Calculated properties

[r²SCAN] Ni2 Si2 Zn1 (P-3m1, #164): highest vibration at Γ, without the longitudinal shift = 430 cm⁻¹
[r²SCAN] Al2 Ge2 Li2 Sr1 (R-3m, #166): highest vibration at Γ, without the longitudinal shift = 410 cm⁻¹, lowest optical vibration = 108 cm⁻¹, frequency of Sr in step with its own copies = 101.6 cm⁻¹
[r²SCAN] Ga2 O7 Zn4 (P63/mmc, #194): highest vibration at Γ, without the longitudinal shift = 670 cm⁻¹, share of the strongest Raman line in the spectrum's area = 34 %
[rev-vdW-DF2] As1 La1 Te1 (Pnma, #62): highest vibration at Γ, without the longitudinal shift = 208 cm⁻¹